Calculated properties

Crystal, Symmetry, Functional, K_0 [GPa], experimental value
rutile SnO2, P42/mnm, PET-OMAD-S (machine-learned potential), 182, "bulk modulus 218 GPa (cassiterite, isothermal)"